First-principles data

At the rev-vdW-DF2 level, MeCp-precovered Ru(0001) (1.9 ligands/nm²) with adsorbed CH₃OH (in-plane cell area 1.59 nm²) shows a shortest O–Ru bond length between adsorbate and surface of 2.37 angstrom, an internal C-H bond length of the adsorbate of 1.10 angstrom, an internal C-O bond length of the adsorbate of 1.44 angstrom and an internal O-H bond length of the adsorbate of 0.99 angstrom.